Calculated properties

HISS + transition-state theory with r2SCAN prefactors run on H_i in a-In-Ga-Zn-O (In:Ga:Zn = 5:1:6), 162-atom cell, configuration 2 (remark: a learned potential made the glass; the activation energy is too high, to judge by measurements) finished: log10 of the diffusion prefactor in cm²/s (charge +1, 100 to 400 °C) = -0.3
HSE06 + transition-state theory with r2SCAN prefactors run on H_i in a-In-Ga-Zn-O (In:Ga:Zn = 2:1:1), 171-atom cell, configuration 8 (remark: a learned potential made the glass; the activation energy is too high, to judge by measurements) finished: log10 of the diffusion prefactor in cm²/s (charge +1, 100 to 400 °C) = -2.0
r2SCAN + transition-state theory run on amorphous InGaZnO4 with an O vacancy, quenched at a rate of 270 K/ps, 168-atom cell, configuration 2 (remark: a learned potential made the glass; not checked against measurements; corrected for the glass's own relaxation) finished: log10 of the diffusion prefactor in cm²/s (charge +2, 100 to 400 °C) = -0.7
DD-PBE0 + transition-state theory with r2SCAN prefactors run on amorphous Ga2O3 with an O vacancy, 180-atom cell, configuration 5 (remark: a learned potential made the glass; not checked against measurements) finished: log10 of the diffusion prefactor in cm²/s (charge +2, 100 to 400 °C) = -0.4